First-principles data

BiVSe4 (P2_1/m, No. 11), initial structure: P21/m by GGA-PBEsol -> total energy with respect to the Cmcm structure -11.03 meV atom⁻¹